vdW-DF-C09 predicts that rhombohedral Ta5WTiC7 (R3m, no. 160) has a density of states N(E) averaged over approximately E_F ± 0.4 eV of 0.329 states/eV per atom.

SG4 predicts that a neutral native Zr interstitial in tetragonal HfZr2Cu (P4/mmm, no. 123) (32-atom cell) has a density of states N(E) averaged over approximately E_F ± 0.4 eV of 1.012 states/eV per atom.

vdW-DF-cx predicts that Pb at the In position in monoclinic ScNi9In2 (C2/m, no. 12) (1 in 6) has a density of states N(E) averaged over approximately E_F ± 0.4 eV of 1.208 states/eV per atom, an electron spin polarization in an energy window around E_F of -9.05 %, a cell spin magnetic moment of 2.957 μ_B and a largest atomic spin magnetic moment of 0.144 μ_B.

GGA-PBEsol gives Nb substituting for Fe in FeSn2 (I4/mcm) (12.5% Nb) (remark: not the ground state) a density of states N(E) averaged over approximately E_F ± 0.4 eV of 0.650 states/eV per atom, an electron spin polarization in an energy window around E_F of -26.85 %, a cell spin magnetic moment of 9.49 μ_B and a largest atomic spin magnetic moment of 1.777 μ_B.

vdW-DF-C09 gives As at the Si position in trigonal Y3Ag3Si2Ge (P31m, no. 157) (1 in 6) a density of states N(E) averaged over approximately E_F ± 0.4 eV of 0.232 states/eV per atom.

GAM predicts that Cl at the S position (next to 3 W) in a sheet of TaW2SnS8 (1 in 32) has a density of states N(E) averaged over approximately E_F ± 0.4 eV of 0.276 states/eV per atom.

rev-vdW-DF2 predicts that a neutral Pd monovacancy (3-fold site) in trigonal Sr3Pd4Bi2Sb2 (P-3m1, no. 164) (44-atom cell) has a density of states N(E) averaged over approximately E_F ± 0.4 eV of 0.351 states/eV per atom.

HISS predicts that a neutral Mg-on-Y antisite in tetragonal MgY2Cu2 (P4/mbm, no. 127) (30-atom cell) has a density of states N(E) averaged over approximately E_F ± 0.4 eV of 0.674 states/eV per atom.

LAK gives TiS (P-6m2) a density of states N(E) averaged over approximately E_F ± 0.4 eV of 0.232 states/eV per atom.

HSE03 gives W2Ti3V3Si8 (Pmm2) a density of states N(E) averaged over approximately E_F ± 0.4 eV of 0.418 states/eV per atom.

LDA predicts that Ti2NbSi6 (C222) has a density of states N(E) averaged over approximately E_F ± 0.4 eV of 0.336 states/eV per atom.

r2SCAN+rVV10+SOC predicts that Hf at the Mo position in orthorhombic NbMo2Si6 (C222, no. 21) (1 in 8) (remark: doubtful: the average over energy may be far from the value at the Fermi level itself, and can even change the other way) has a density of states N(E) averaged over approximately E_F ± 0.4 eV of 0.273 states/eV per atom.

OFR2 gives tetragonal W2RuPt (I4/mmm, no. 139) a density of states N(E) averaged over approximately E_F ± 0.4 eV of 0.502 states/eV per atom.

HSE06 predicts that Al at the Ge position (site 2 of 3) in monoclinic scandium digermanide (C2/c, no. 15) (1 in 32) has a density of states N(E) averaged over approximately E_F ± 0.4 eV of 0.328 states/eV per atom.

HSE12s predicts that Ti substituting for Nb in NbW3 (P42/mmc) (1 in 8) has a density of states N(E) averaged over approximately E_F ± 0.4 eV of 0.556 states/eV per atom.

GFN1-xTB (tight binding) gives a neutral Ge monovacancy (site 2 of 2) in trigonal Si3CGe2 (P3m1, no. 156) (24-atom cell) a density of states N(E) averaged over approximately E_F ± 0.4 eV of 0.338 states/eV per atom.